Calculated properties

| Formula | Symmetry | System | Method | Remark | Result |
|---|---|---|---|---|---|
| pristine RuAl(110) | - | C atom (bonded to H and 2 C, and to Ru of the surface; one of 2 alike) of intact adsorbed RuCp2, adsorbed at a surface density of 1.00 × 10¹⁴ per cm² | r2SCAN ΔSCF on r2SCAN+rVV10 geometries | its lab check passed, but had no case like this; partly dissociated, with a bond stretched by over 18%; at best metastable, as a reacted form is lower | C 1s core-level binding energy relative to E_F (calibrated against one experimental peak) 283.88 eV |
| sinoite (Si2N2O) | - | iron replacing silicon (Fe_Si), total magnetic moment 3 μB for q = +1 and 4 μB for q = 0 | r²SCAN | the spin is unsure; such values missed their lab check | effective mode energy in charge state +1, one-dimensional +1/0 configuration coordinate 47 meV; structural relaxation energy of the q = 0 state from the atomic positions of the q = +1 state 0.72 eV; S (q = 0, from the q = +1 geometry) 11; effective mode energy in charge state 0, one-dimensional +1/0 configuration coordinate 53 meV; free-to-bound emission linewidth at 0 K (electron capture in charge state +1) 0.58 eV |
| zinc-blende SiGe | F-43m | Fe on Si's site, an ordered alloy, charge -1, spin 5/2, about Td symmetry, nucleus: Fe with 4 Ge at 2.43 Å, part of the defect and with the most spin | r2SCAN on HSE06 geometries | the ground state is unsure | spin-up minus spin-down electron count in the atom's Voronoi cell 3.716 electrons |
| InAl3P4 | P-43m, cubic | interstitial tantalum (Ta_i), chemically ordered alloy | G0W0@r2SCAN + r2SCAN relaxation energies | a lower state may be missing; spin-orbit coupling matters here, and is left out; less sure for a partly filled d or f shell; a charge may not be stable; the host's gap may be too narrow; not converged with the cell's size; not checked against measurements | acceptor level (0/-) above E_v 2.48 eV |
| monolayer SnSSe on monolayer GaSe, Se-Sn-S from the bottom, in AbbA BaC stacking | - | stacking order: bottom → top, anions: uppercase, in-plane lattices: strained to match | HSE06-D3(BJ) on r2SCAN+rVV10 geometries | not checked against measurements | potential step (top vacuum minus bottom vacuum) -355.0 mV |
| MoSi2 | I4/mmm, tetragonal | unsupported (110) film with a thickness of 2.94 nm, made, 13-atomic-layer slab, ordered H adsorption on the top side at a coverage of 5.6 × 10¹⁴ atoms/cm², conduction along [1-10] at 300 K | RPBE on rescaled r2SCAN geometries | not checked against measurements | ballistic conductance per unit width 8.57 G₀/nm; ballistic Landauer conductance per cross-sectional area G/A 0.224 ×10¹⁵ S/m²; Sharvin conductance per unit area relative to the bulk value 1.93; fraction of bulk conductivity at the same constant scattering time 1.47; ballistic conductance relative to the clean film along the same crystal direction 1.03 |
| interstitially incorporated Ge in amorphous Ta2O5 | - | charge +1, Fermi level at the gap centre, ⟨lowest-energy site⟩ averaged over the simulation cells | r2SCAN+rVV10 on r2SCAN geometries | not checked against measurements; a learned potential made the glass; charge or spin leaves the guest in some cells | formation energy in the Ge-rich limit (bulk Ge reference) 0.54 eV; E_sol vs. isolated Ge atom -3.52 eV |
| gaseous GeCl(OEt) | - | name: chloro(ethoxo)germanium | G0W0@ωB97X-D3(BJ)//ωB97X-D3(BJ) | - | binding energy of occupied level 7, counted from the highest, with levels of like energy grouped 14.4 eV; binding energy of occupied level 8, counted from the highest, with levels of like energy grouped 15.3 eV; binding energy of occupied level 9, counted from the highest, with levels of like energy grouped 16.3 eV; binding energy of occupied level 10, counted from the highest, with levels of like energy grouped 17.6 eV |